Calculated properties

1. AlIr (Pm3̄m), freestanding 2.96 nm (110) film, 14-layer slab: r²SCAN (remark: not checked against measurements) excess energy over the bulk crystal (0 K) 0.111 eV/atom, excess energy per nominal surface area (0 K) 1.97 J/m²
2. Ta (Im3̄m), free-standing [110] NW (diameter 0.83 nm), 14 atoms in one repeat length: PBEsol on rescaled r2SCAN geometries (remark: not checked against measurements) excess energy over the bulk crystal (0 K) 1.602 eV/atom, excess energy per nominal surface area (0 K) 2.99 J/m²
3. RhSi (Pnma), free-standing [001] NW (diameter 0.47 nm), modeled as a periodic Rh₄Si₄ cell of 8 atoms: RPBE on rescaled r2SCAN geometries (remark: not checked against measurements; partly reconstructed from the ideal cut) excess energy over the bulk crystal (0 K) 1.277 eV/atom, excess energy per nominal surface area (0 K) 1.71 J/m²
4. TiN (Fm3̄m), free-standing [110] NW (diameter 0.75 nm), modeled as a periodic Ti₇N₇ cell of 14 atoms: r²SCAN (remark: not checked against measurements; magnetic here, unlike the bulk, perhaps spuriously) excess energy over the bulk crystal (0 K) 0.892 eV/atom, excess energy per nominal surface area (0 K) 2.83 J/m²
5. TiSi (Pnma), free-standing 1.25 nm thick (001) film, 20 atomic layers, both faces Si/Ti-terminated and cut 1.13 Å above the next Si/Ti layer: r²SCAN (remark: not checked against measurements) excess energy over the bulk crystal (0 K) 0.296 eV/atom, excess energy per nominal surface area (0 K) 2.01 J/m²
6. Al3Sc (Pm-3m), free-standing 0.61 nm thick (100) film, 3 atomic layers, both faces Al-terminated: RPBE on rescaled r2SCAN geometries (remark: not checked against measurements) excess energy over the bulk crystal (0 K, surplus atoms referred to Al metal) 0.422 eV/atom, excess energy per nominal surface area (0 K, surplus atoms referred to Al metal) 1.19 J/m²
7. VSi2 (P6222), free-standing 0.48 nm diameter [0001] nanowire, 9 atoms per repeat, as V3Si6: RPBE on rescaled r2SCAN geometries (remark: not checked against measurements; partly reconstructed from the ideal cut) excess energy over the bulk crystal (0 K) 1.207 eV/atom, excess energy per nominal surface area (0 K) 1.80 J/m²
8. WC (P6̄m2), freestanding 2.98 nm (0001) film, 21 atomic planes thick, tungsten outermost on each side: r²SCAN (remark: not checked against measurements) excess energy over the bulk crystal (0 K, surplus atoms referred to W metal) 0.155 eV/atom, excess energy per nominal surface area (0 K, surplus atoms referred to W metal) 3.54 J/m²